Calculated properties

| Crystal | Symmetry | Method | Remark | Result |
|---|---|---|---|---|
| TmAuSi | P-6m2, No. 187 | r2SCAN | - | E_form -0.9 eV per atom |
| WSe3Cl | P-1, No. 2 | HSE06 | - | calculated band gap 0.8 eV |
| Pb2CdUO6 | P21/c | r2SCAN | - | E_form -2.1 eV per atom |
| Ni3AgGe | P-3, No. 147 | r²SCAN+rVV10 | the magnetic order is undecided | magnetic moment 0.0 μ_B/atom |